First-principles data

Formula & Space group & System & Theory & Remark & Result \\
\hline
reaction Ni(tmeda)* → Ni(CH3N(CH2)CH2CH2N(CH3)CH3)* + H* on Al-terminated Ni2Al3(10-11) & - & tmeda: tetramethylethylenediamine & rev-vdW-DF2 & - & stretched C-H bond length in the TS geometry (bond breaking) 1.56 angstrom; ν‡ (magnitude of the imaginary frequency, fixed slab) 1329 1/cm; Bader charge on the adsorbate in the transition state (net) -2.03 e; ZPE difference between transition state and initial state -0.21 eV \\
tetragonal P42/nmc ZrO$_{2}$ with Si and Sn substituting 3.12% and 3.12% of the cations, respectively & - & unstressed, disorder represented by a single Zr$_{30}$SiSnO$_{64}$ quasirandom cell & DFT-LDA & the same calculation in r2SCAN+rVV10 missed its lab check & energy above the polar orthorhombic phase (Pca2_1) -28.7 meV per formula unit \\
a Ga vacancy near the interface of Al2O3 on As-terminated In0.5Ga0.5As(001) & - & 8.4 Å into the In0.5Ga0.5As from interface 2, the lower As-terminated (001) face of In0.5Ga0.5As against Al2O3, at a site bonded to 4 As & HSE06 hybrid DFT & one site in one model; one charge is only metastable; the defect moves or rebonds away from this site; not converged with the cell's size; this method missed its lab check & ε(+1/-3) − E$_{VBM}$, a-Al$_{2}$O$_{3}$ 4.18 eV; E$_{c}$ − E(+1/-3), amorphous Al$_{2}$O$_{3}$ 1.26 eV \\
indium gallium zinc oxide & P2/m & O-O pair ($\mathrm{O_{i}}$–$\mathrm{O_{i}}$), ordered cations, spin moment of 0 μB in the 0 charge state and 1 μB in the -1 charge state, with the 0 state in a metastable geometry & HSE06 hybrid DFT & it has rearranged away from the named sites; one charge is never the lowest (negative U); the pair isn't bound at some charges & total mass-weighted distortion ΔQ (0/-1) 8.06 amu^½ Å; largest single-atom relaxation between charge states 0 and -1 1.31 angstrom \\
β-Si$_{3}$N$_{4}$(0001) with NH$_{2}$ and NH coverages of 6.0 and 6.0 nm⁻² & - & band of the Si-N stretch of NH2 bonded to Si (mixed with the motion of the slab's own bonds; 6 modes per cell) at the reacting site before the step N-MoF5* + NH3 → N-MoF4(NH2)* + HF (earlier: MoF6 binds at N-H and loses F as HF; one surface proton had also moved), 1.5 nm² supercell & r2SCAN+rVV10 & - & avg. bond length (stretching bonds) 1.713 angstrom; longitudinal Cartesian force constant between the bonded atoms 21.9 eV/Å² \\
rhombohedral InGaZnO$_{4}$ (R3m) with Re substituting for 11.1% of the Zn (1.4×10²¹ dopants per cm³) & - & crystal with separate Ga and Zn layers, periodic neutral impurities, cell held at the host r2SCAN lattice, point group 1 at the dopant, SOC neglected & TASK on r2SCAN geometries & not checked against measurements; another form is close in energy, and other methods may prefer it & total spin moment per impurity 3.98 μ_B; local magnetization on Re 3.13 μ_B; magnetic moment on the nearest neighbors of Re 0.28 μ_B \\
molybdenum monophosphide & P$\bar{6}$m2 & O interstitial migration, O adjacent to 1 P and 2 Mo at the highest saddle for diffusion parallel to the (001) plane & r2SCAN meta-GGA & - & ħω of O (softer of two modes perpendicular to the path, fixed host) 79 meV; ħω of O (stiffer of two modes perpendicular to the path, fixed host) 88 meV \\
amorphous 2:1:1 indium-gallium-zinc oxide & - & O atom (bonded to 1 In, 1 Ga and 2 Zn; 3.58 Å from the defect) at interstitial H (charge +1; as a hydroxyl; nearest metals Zn at 2.5 Å, In at 2.5 Å, Ga at 2.7 Å, In at 2.7 Å and In at 2.9 Å) & r2SCAN meta-GGA & such values missed their lab check; a learned potential made the glass; includes a lasting rearrangement of the glass; the sign means little, as η is near 1 & nuclear quadrupole coupling constant C_Q of ¹⁷O 3.61 MHz; η$_{Q}$ 0.92 \\
uncovered (0001) face of titanium & - & C atom (in C2H3O; bonded to O and C, and to 3 Ti of the surface) of reacted acetic acid (split into C2H3O (on Ti) and OH (on Ti)), θ = 0.84 nm⁻² & r2SCAN ΔSCF on r2SCAN+rVV10 geometries & its lab check passed, but had no case like this; other products may be lower & C 1s binding energy (referenced to the Fermi level, calibrated to one measured line) 284.36 eV \\
antipolar orthorhombic (Pbca) Hf0.5Zr0.5O2 with Mg on 6.25% of the cation sites and compensating vacancies on 3.12% of the O sites & - & clamped to the polar phase's (001) plane at +2% biaxial strain, in its own lowest orientation, one quasi-random Hf15Zr15Mg2O62 cell & r2SCAN+rVV10 & - & cell volume divided by the number of cation sites 33.86 Å³; in-plane film stress, averaged over the two in-plane directions (tensile > 0) 6.3 GPa \\
iridium & Fm$\bar{3}$m & unsupported (110) film with a thickness of 3.95 nm, made, 29 atomic layers thick, [1$\bar{1}$0] transport direction, T = 300 K & r2SCAN meta-GGA & not checked against measurements; a lower magnetic state may have been missed & ballistic Landauer conductance per width 80.4 G₀/nm; ballistic conductance normalised to cross-sectional area 1.58 ×10¹⁵ S/m²; conductance per unit cross section relative to bulk in the ballistic limit 0.786; σ/σ$_{bulk}$ (same constant τ) 0.644 \\
amorphous 1:1:4 indium-gallium-zinc oxide & - & O atom (neighbours Ga at 1.84 Å (which has 4 O), Ga at 1.88 Å (5 O), Zn at 2.02 Å (5 O), Zn at 2.25 Å (5 O)), pristine structure from quench run 6, 1 eV line broadening, absolute energy scale set by the measured peak of ZnO & LAK with a full core hole on r2SCAN geometries & such values missed their lab check; a learned potential made the glass & leading-edge position of the O K-edge XAS at σ$_{abs}$ = 0.25 Mb 532.44 eV; E$_{centroid}$ (O K-edge XAS, 528–548 eV) 539.00 eV; oxygen K-edge absorption peak energy (1st of 2 peaks) 535.0 eV; energy of the 2nd of 2 maxima in the oxygen K-edge X-ray absorption spectrum 539.3 eV \\
one Cr atom on free-standing monolayer 1H-MoS2 with one S vacancy in the upper face, at 6% biaxial tension & - & where it lands from below & r2SCAN+rVV10 & this method missed its lab check & out-of-plane position relative to the sheet center plane -2.35 angstrom \\
SiMe3Cl adsorbed on AlN(0001), with three F for every four top Al atoms & - & molecular adsorbate, areal density 1.00 nm⁻² & RPBE-D3//r2SCAN+rVV10 & not checked against measurements; the slab has an unscreened polarization field; at best metastable, as a reacted form is lower in r2SCAN+rVV10; a bond of the surface opens & adsorption energy (negative if bound) -1.52 eV \\
the aqueous cleavage of the Al-Sb bond of AlCl2(H2O)-SbH2 (a cluster model of AlSb) by H3PO4 & - & 3 further explicit waters, etchant at 1 mol/L, a path on which the metal first binds the new group & LC-ωPBE-D3(BJ)/SMD//B3LYP-D4 & this method missed its lab check; the metal has fewer neighbors than in many solids, so may react far more easily than its film; the metal may hold too few waters; ωB97M-V's barriers on metals are below measured ones & activation free energy at 25 °C (largest rise from the reactants or any earlier minimum) 32.4 kJ/mol; log10 of the Eyring rate constant per bond (s⁻¹) at 25 °C and 1 M etchant 7.1 \\
2H-tungsten(IV) sulfide & - & H-Nb pair ($\mathrm{H_{i}}$–$\mathrm{Nb_{W}}$), 2H polytype, at the measured lattice, charge 0, C2v symmetry, local vibrational mode: the highest of 5 & GGA-PBEsol & - & harmonic vibrational frequency 1611 1/cm \\
α-quartz germanium(IV) oxide & - & Si-Si pair ($\mathrm{Si_{Ge}}$–$\mathrm{Si_{Ge}}$), charge 0, C1 symmetry, local vibrational mode: the 11th highest of 16, in a phonon gap & r2SCAN meta-GGA & may lie within the host's longitudinal optical band & proportion of the vibrational mode's kinetic energy carried by one atom of the defect's silicon pair 0.30; KE(O)/KE(mode) for O at 1.62 Å from defect Si (higher ratio of 2 such atoms) 0.18; mode kinetic energy fraction on O at 1.62 Å from the defect Si atom (lower value of 2 such neighbors) 0.13; mode kinetic energy fraction on the larger contributor of 2 nearby Ge atoms 0.10; modal KE fraction (nearby Ge, lower value of 2) 0.08; modal KE fraction on the other defect Si 0.04 \\
(Li, Hf) co-doped layered hexagonal AlN with 4.17% Li and 8.33% Hf on the cation sites, layers held flat & - & unstressed, disorder represented by a single Al$_{42}$Hf$_{4}$Li$_{2}$N$_{48}$ quasirandom cell & r2SCAN+rVV10 & not checked against measurements & energy difference from the wurtzite phase, E − E$_{wurtzite}$ 155.1 meV per formula unit \\
rutile tin(IV) oxide & P4$_{2}$/mnm & Nb-N pair ($\mathrm{Nb_{Sn}}$–$\mathrm{N_{O}}$), most stable geometry for each charge state & r2SCAN meta-GGA & not checked against measurements & P$_{min}$ (q = 0), lowest principal value of the elastic dipole tensor P$_{ij}$ (P > 0 for expansion) -1.4 eV; median of the three elastic dipole tensor eigenvalues for the defect with charge 0 (positive when the crystal tends to expand) -0.3 eV; largest principal value of the elastic dipole tensor in charge state 0 (positive for lattice expansion) 2.3 eV \\
outward diffusion of N at the Si/Ti-terminated TiSi(210) surface & - & axes b < c < a, the most weakly bound atom of an adsorbed layer of 5.1 N atoms/nm² (5 per cell), with the others left on the surface, from its most stable site up to 2.15 Å deep to that on the surface & r2SCAN+rVV10 + harmonic transition-state theory on rescaled rev-vdW-DF2 geometries and vibrations & not checked against measurements & log10 k (k in s⁻¹) at 200 °C 3.8; log10 k (k in s⁻¹) at 300 °C 5.4; log10 k (k in s⁻¹) at 400 °C 6.5 \\
Mn6 on S-deficient monolayer MoS$_{2}$ (freestanding, one S vacancy per 16 top S sites) & - & lowest-energy isomer identified, without surface reaction & HSE06+D3(BJ)//r2SCAN+rVV10 & the same calculation in r2SCAN+rVV10 missed its lab check & binding energy per atom relative to free atoms (positive = bound) 2.11 eV \\
aminated (001) surface of monoclinic HfO$_{2}$, with 3.8 bridging NH$_{2}$ and 3.8 bridging OH per nm² & - & etch step *Hf + *OH + HF(g) + NH3(g) → *Hf-F + H2O(g) + NH3(g) (HF turning OH into H2O, with NH3 as the proton's relay), surface unit cell of 1.06 nm² & RPBE//r2SCAN+rVV10 & not checked against measurements; a higher saddle may lie on the way; other bonds change too; the barrier may be largely the molecule's release from another site; the path doesn't form the gaseous product; the surface is metastable, as it has a lower form & largest cumulative energy rise from any state to a later one on the reaction and desorption pathway 0.54 eV \\
bare Ge(100), with buckled dimers (p(2×2)) & - & reaction H2 → H* + H* (dissociative adsorption), 1.28 nm² cell & r2SCAN+rVV10 & - & newly formed H-Ge bond length in the product (shorter of two) 1.54 angstrom; longer of the two new H-Ge bond distances in the product 1.55 angstrom \\
amorphous 2:1:2 indium-gallium-zinc oxide & - & O atom (bonded to 1 In, 1 Ga and 2 Zn at 1.95 to 2.10 Å), melt-quench model no. 7, without defects & LAK on r2SCAN geometries & such values missed their lab check; a learned potential made the glass & nuclear quadrupole coupling constant C_Q of ¹⁷O 2.23 MHz \\